calcium thioaluminate (Pnma); r²SCAN; shear modulus 29.2 GPa; Young's modulus 75.7 GPa; Poisson ratio 0.30; density 2.45 g/cm³; hydrostatic bulk modulus 60.7 GPa; universal anisotropy index 0.30
Y2GaAl2 (C2/m); r²SCAN; resistivity times mean free path along worst axis 37.6 ×10⁻¹⁶ Ω m²; spin polarisation of current 12 %
ScNi2B2C (I4/mmm); r²SCAN; resistivity times mean free path along worst axis 10.2 ×10⁻¹⁶ Ω m²
Ba4In2Te2Se5 (P4/mbm); r²SCAN+rVV10; band centre from the valence band top (filled shells, Te 5s) -10.36 eV; electrons per atom (filled shells, Te 5p) 4.6; band centre from the valence band top (filled shells, Te 5p) -1.74 eV; electrons per atom (filled shells, Se 4p) 5.2; band centre from the valence band top (filled shells, Se 4p) -1.53 eV
YNi2RuGa4 (R-3m); r²SCAN; theoretical band gap 0.0 eV
La3Ag2Si4 (C2/m); r²SCAN; electrons per atom (filled shells, Si 3p) 3.0; band centre from the Fermi level (filled shells, Si 3p) -2.67 eV
CuSbF7 (Imma); r²SCAN; electron density of states mass 9.0 m_e; effective density of conduction states at 300 K 6.8e+20 per cm³; distance to the next conduction band of its spin 2.19 eV; hole density of states mass 17 m_e; effective density of valence states at 300 K 1.7e+21 per cm³; distance to the next valence band of its spin 0.63 eV
SrCo3O(PO4)3 (P2_1/m); r²SCAN+U; electron effective mass 49.00 electron masses
VCo5Pt6 (Immm); r²SCAN; states at the Fermi level 0.47 per eV per atom
Sr2Pd3GaSi4 (P-4m2); r²SCAN; interband ε2 (0.5 eV) 71; interband ε2 (0.75 eV) 41; interband ε2 (1 eV) 26; interband ε2 (1.25 eV) 25; interband ε2 (1.5 eV) 19; interband ε2 (2 eV) 12
CoNi2Zn (Cmmm); r²SCAN; states at the Fermi level per eV per atom of its element (Co 3d) 0.98; states at the Fermi level per eV per atom of its element (Ni 3d) 0.63; states at the Fermi level per eV per atom of its element (Zn 3d) 0.011
Sr3LaCu2O8 (Amm2); r²SCAN; resistivity times mean free path along worst axis 299 ×10⁻¹⁶ Ω m²